DFT results

With rev-vdW-DF2, we obtain for InS (#12) a K0 of 29 GPa.
With optB88-vdW, we obtain for a Hf substitutional on Nb (Hf_Nb) (site 2 of 2) in Nb2WTi2C5 (#160) (1/8 substitution) (remark: doubtful: the cells may differ in a second way, such as a distortion that only some of them made, so their differences needn't come from the stated change) a DOS within ~0.4 eV of EF of 0.305 states/eV per atom.
With DFT-r2SCAN, we obtain for the (100) surface of Ca3Ir2B (C2/c) (9.0 Å film) a γ_surf of 1.13 J/m2.
Calculations on a neutral Sr-site vacancy (V_Sr) in ZnMg4Sr (#51) (calculated in a cell of 48 atoms) with HSE03 yield a DOS within ~0.4 eV of EF of 0.440 states/eV per atom.
Calculations on an Al substitutional on In (Al_In) in D019 InTi3 (1/6 substitution) with DFT-r2SCAN (remark: doubtful: the average over energy may be far from the value at the Fermi level itself, and can even change the other way) yield a DOS within ~0.4 eV of EF of 1.094 states/eV per atom.
Calculations on the (010) surface of Y2ScRh3 (Cmmm) (14.1 Å film) with DFT-HSE06 (remark: doubtful) yield a DOS within ~0.2 eV of EF of 0.486 states/eV per atom.
With HISS, we obtain for Hg substituting for Zn in Ba2ZnBi2 (C2/c) (1 in 6) a calculated largest energy gap near the Fermi level of 0.578 eV and a calculated highest occupied to lowest unoccupied eigenvalue gap of 0.578 eV.
Calculations on Hf3TaNb2C6 (C2/m) with rev-vdW-DF2 yield a calculated Eg of 0.00 eV.
With DFT-PBEsol, we obtain for AlIrU (#189) a mean atomic volume of 18.1 A^3/atom.
Calculations on Ba4SO3 (#64) with SevenNet-l3i5 (machine-learned potential) yield a K0 of 51 GPa.
With GAM, we obtain for neutral antisite S on the Sb sublattice (S_Sb) (3-fold site) in a sheet of Sb2AsS2 (calculated in a cell of 30 atoms) an electron work function of 4.64 eV.
Calculations on a Pb substitutional on Ge (Pb_Ge) in perovskite ZnGeO3 (#62) (1/8 substitution) with DD-r²SCANH yield a calculated largest energy gap near the Fermi level of 4.252 eV and a calculated highest occupied to lowest unoccupied eigenvalue gap of 4.252 eV.
Calculations on a (110) slab of BiInRh (#216) (20.5 Å thick film) with SG4 yield a DOS within ~0.2 eV of EF of 0.495 states/eV per atom.
With r²SCAN+D3(BJ)-ATM, we obtain for a Br substitutional on Cl (Br_Cl) in Y2H2ClI3 (#156) (1/4 substitution) a substitution energy of 0.36 eV.
With PET-OMAD-S (machine-learned potential), we obtain for the (100) surface of Hf5N4 (I4/m) (7.1 Å film) a γ_surf of 2.11 J/m2.
With r²SCAN+SOC, we obtain for a (001) slab of Ti2Ge (#139) (14.3 Å thick film) a γ_surf of 1.63 J/m2.
With DFT-PBEsol, we obtain for a (101) slab of Al8Si (#139) (7.2 Å thick film) a γ_surf of 1.11 J/m2.
With DFT-PBEsol, we obtain for a Sr substitutional on Na (Sr_Na) in YbNaCs2Cl6 (#225) (1/4 substitution) (remark: doubtful) a DOS within ~0.4 eV of EF of 1.873 states/eV per atom.
With DFT-r2SCAN, we obtain for a (100) slab of Bi2IrSc4 (#140) (11.0 Å thick film) a nearest-neighbor distance averaged over all atoms of 2.778 Å, an extent of the slab's atomic coordinates along the surface normal of 9.472 Å and a minimum distance between any two atoms of 2.582 Å.
Calculations on a neutral Pt self-interstitial (Pt_i) in Pt3TiSi6 (#156) (30-atom host supercell, chemical potentials taken from the elemental phases) with DFT-HSE06 (remark: doubtful: it includes the strain energy of another functional's geometry) yield a formation energy E_f of -0.71 eV.
Calculations on PrCd2 (P6/mmm) with DFT-r2SCAN (remark: doubtful: it relaxed to a cell whose proportions differ from the given one's by over 8%) yield a total magnetic moment per atom of 0.93 μ_B/atom.
With DFT (LDA), we obtain for a (010) slab of Sn2Au3 (#43) (3.5 Å thick film) a DOS within ~0.2 eV of EF of 0.522 states/eV per atom.
Calculations on a (010) slab of Cu2GeS3 (#44) (16.5 Å thick film) with SG4 (remark: doubtful: it includes the strain energy of another functional's geometry) yield a γ_surf of 0.31 J/m2.
With DFT (LDA), we obtain for RhZrAs (#62) (remark: doubtful: the average over energy may be far from the value at the Fermi level itself, and can even change the other way) a DOS within ~0.4 eV of EF of 0.315 states/eV per atom.